[r2SCAN] Sr2AlO4 in I4/mmm: shear modulus = 64 GPa, Young's modulus = 164 GPa